Simulation summary

[r2SCAN meta-GGA] cubic Na3CoH6 (Fm-3m, No. 225): magnetization M = 0.00 μB per atom
[DFT (PBE)] δ-YH2 (Fm-3m): magnetization M = 0.00 μB per atom
[r2SCAN meta-GGA] rhombohedral NiAlO2 (R-3m, No. 166): magnetization M = 0.00 μB per atom
[r2SCAN meta-GGA] monoclinic potassium plumbite (Cm, No. 8): magnetization M = 0.00 μB per atom
[r2SCAN meta-GGA] hexagonal NbVN2 (P-6m2, No. 187): magnetization M = 0.00 μB per atom
[DFT (PBE)] YRhIrSi2 (P4/nmm): magnetization M = 0.00 μB per atom
[PBE0] CaFeO3 (P21/c): magnetization M = 0.00 μB per atom
[r²SCAN+U] orthorhombic AgMnSbBr6 (Pnn2, No. 34): magnetization M = 0.00 μB per atom